Simulation summary

## tetradymite (Bi14Te13S8)
r2SCAN+rVV10 results
ρ: 7.23 g/cc
E_compound − E_competing phases: 17 meV/atom
cohesive energy per atom: 2.98 eV atom⁻¹

## spinel Y2MgS4 [Fd-3m]
HSE06 results
cell volume per atom: 24.6 Å3/atom

## Ba2MgMoO6 [Fm-3m], (110) surface
r2SCAN+U results
valence band maximum below the vacuum level: 5.60 eV

## W3Al2C [P4132]
r²SCAN results
enthalpy of formation: -0.04 eV atom⁻¹

## In2GaAs3 [I-4m2]
r2SCAN+rVV10 results
K0: 64 GPa

## Zr6Pd7Al16 [Fm-3m]
r²SCAN results
average formation energy E_f for a vacancy set: 1.66 eV

## CsEuMo2O8 [Pccm]
r²SCAN results
remark: the magnetic order is undecided
maximum magnetic moment on an individual atom: 5.93 Bohr magnetons
volume magnetization μ0M: 0.35 T
min(E_non-FM) − EFM: 0.0 meV per magnetic atom

## Na2CN2 [C2/m]
r²SCAN results
enthalpy of formation: -0.58 eV atom⁻¹